Calculated properties

Task: estimate the HSE06+D3 result for monoclinic BrI2NbO (space group #12) (pressurized to 1 GPa).
Answer: longest distance from Nb to its first shell of neighbours 1.914 Å and change in volume -7.158 %

Q: What does DFT-HSE06 give for monoclinic Ag2CdSSiTe3 (space group #8) (Cm-ordered, unlike-pair fraction 67%)?
A: The volume is 29.1 Å³/atom.

Task: estimate the DFT-PBEsol result for rhombohedral Se3Sr4 (space group #166).
Answer: elastic constant C33 61.52 GPa, elastic constant C44 15.90 GPa, Poisson's ratio (Hill average) 0.274, longitudinal speed of sound in a polycrystal 3.724 km/s, transverse speed of sound in a polycrystal 2.078 km/s and elastic Debye temperature 213.8 K

Q: What does vdW-DF give for tetragonal C4LaNi2 (space group #141) (in the LaNi2O4 lattice)?
A: The calculated band gap is 0.00 eV.